Calculated properties

compound; symmetry; case; functional; remark; result; experiment
Hf3S2Se2Te2; C2/m; sheet, 1 layer; rev-vdW-DF2; doubtful; density of states within about 0.2 eV of the Fermi level 0.148 states/eV per atom; -
hcp iridium; -; -; WC; -; "density of states within about 0.2 eV of the Fermi level 1.214 states/eV per atom; mean Fermi velocity 5.161 10⁵ m/s"; -
B2 TiRu; Pm-3m; (110) surface, 6.5 Å film; PBEsol; -; density of states within about 0.2 eV of the Fermi level 0.750 states/eV per atom; -
CsCl-type LiAg; #221; -; PBE+D3; -; density of states within about 0.2 eV of the Fermi level 0.286 states/eV per atom; -
hcp terbium; -; -; PBEsol; -; "density of states within about 0.2 eV of the Fermi level 6.454 states/eV per atom; mean Fermi velocity 0.766 10⁵ m/s; spin polarisation near the Fermi level -74.88 %; largest spin moment on one atom 5.760 μB"; ordered moment = 9.5 μB (hcp, for Tb, neutron diffraction)
Hf3ZrN4; R-3m; (11-20) surface, 8.0 Å film; LDA; -; density of states within about 0.2 eV of the Fermi level 0.515 states/eV per atom; -
1T-RhTe2; P-3m1; -; PBE; -; "density of states within about 0.2 eV of the Fermi level 0.531 states/eV per atom; mean Fermi velocity 6.484 10⁵ m/s"; -
Hf2TiN3; #139; -; PBE; -; density of states within about 0.2 eV of the Fermi level 0.340 states/eV per atom; -
Ag2PdSn(010) surface; #11; 9.4 Å thick; PBEsol; doubtful; density of states within about 0.2 eV of the Fermi level 0.423 states/eV per atom; -
rock-salt TaC; Fm-3m; (001) surface, 9.0 Å film; PBE; -; density of states within about 0.2 eV of the Fermi level 0.324 states/eV per atom; -
FeCo2(0001) surface; #164; 6.1 Å thick; PBE+D2; -; "density of states within about 0.2 eV of the Fermi level 1.075 states/eV per atom; spin polarisation near the Fermi level -63.02 %; largest spin moment on one atom 2.426 μB"; -
TiTaSi4; #22; -; PBEsol; -; density of states within about 0.2 eV of the Fermi level 0.263 states/eV per atom; -
fluorite-type titanium hydride(110) surface; -; 13.9 Å thick; WC; -; density of states within about 0.2 eV of the Fermi level 0.539 states/eV per atom; -
HfC; -; (001) film, about 12 Å thick, with V for the outermost Hf; PBEsol; doubtful; density of states within about 0.2 eV of the Fermi level 0.255 states/eV per atom; -
AgCu; C2/m; (001) surface, 17.2 Å film; r²SCAN; -; density of states within about 0.2 eV of the Fermi level 0.286 states/eV per atom; -
Hf2TaNbC4; P4/mmm; (110) surface, 4.6 Å film; RPBE; doubtful; density of states within about 0.2 eV of the Fermi level 0.344 states/eV per atom; -